DFT results

MgGa2Se3Te in P1, +1.5% uniaxial strain along [010], other dimensions held; r2SCAN; lowest q = 0 optical phonon frequency ν_opt (minus sign if imaginary) 70.04 cm^-1; average electronic part of the relative permittivity 6.247; orientationally averaged refractive index in the long-wavelength limit 2.499